According to PBE, KCuH3 in Pm-3m has a lowest optical phonon at the zone centre (negative if imaginary) of 181.2 cm⁻¹.

At the Stillinger-Weber (force field) level, trigonal Cd6 S1 Se2 Te3 in #156 shows a lowest optical phonon at the zone centre (negative if imaginary) of 29.90 cm⁻¹.

According to LDA, trigonal Se in P3221 (-3.6% biaxial strain in the (0001) plane, other dimensions held) has a lowest optical phonon at the zone centre (negative if imaginary) of 137.6 cm⁻¹.

According to r²SCAN, hexagonal Ga2 La1 in #191 has a lowest optical phonon at the zone centre (negative if imaginary) of 54.55 cm⁻¹.

At the PET-OMAD-S+D3(BJ) (machine-learned potential) level, In4Ga3As7 in R3m (R3m order with 29% unlike pairs) shows a lowest optical phonon at the zone centre (negative if imaginary) of 24.93 cm⁻¹.

At the PBEsol level, GaAl3N4 in P3m1 (-0.5% biaxial strain in the (0001) plane) shows a lowest optical phonon at the zone centre (negative if imaginary) of 128.5 cm⁻¹ and a mean electronic relative permittivity of 4.822.

At the PBEsol level, cubic Cs1 F6 K1 Ni1 in #216 shows a lowest optical phonon at the zone centre (negative if imaginary) of 58.14 cm⁻¹.

At the r²SCAN level, fluorite CaF2 (under uniaxial strain of -1.5% in the [110] direction) shows a lowest optical phonon at the zone centre (negative if imaginary) of 264.9 cm⁻¹.

According to Tersoff (force field), GeSi3 in P3m1 (at 1 GPa) has a lowest optical phonon at the zone centre (negative if imaginary) of 144.1 cm⁻¹.

At the r²SCAN level, trigonal Cu3 Pt2 in #164 shows a lowest optical phonon at the zone centre (negative if imaginary) of 95.91 cm⁻¹.

According to PBE, monoclinic Ge1 S2 Sn1 in #8 has a lowest optical phonon at the zone centre (negative if imaginary) of 73.09 cm⁻¹.

At the PET-MAD-S 1.6 (machine-learned potential) level, tetragonal O3 Pb1 Zr1 in #99 ((001) biaxial strain, ε = -1%) shows a lowest optical phonon at the zone centre (negative if imaginary) of -52.55 cm⁻¹.

According to r2SCAN+rVV10, trigonal Mo1 S2 Se2 W1 in #156 has a lowest optical phonon at the zone centre (negative if imaginary) of 16.11 cm⁻¹.

According to rev-vdW-DF2, Si3H in P-3m1 (+2% biaxial strain in the (0001) plane) has a lowest optical phonon at the zone centre (negative if imaginary) of 76.75 cm⁻¹.

At the Buckingham (force field) level, TiO2-II in Pbcn (-0.5% uniaxial strain along [001]) shows a lowest optical phonon at the zone centre (negative if imaginary) of 220.6 cm⁻¹.

According to RPBE, Ruddlesden-Popper Ba2SnO4 in #139 has a lowest optical phonon at the zone centre (negative if imaginary) of 79.32 cm⁻¹.